DFT results

| crystal | symmetry | case | functional | work function [eV] |
|---|---|---|---|---|
| In2AgSn | P4/mmm | (110) surface, 9.4 Å film | PBE | 4.06 |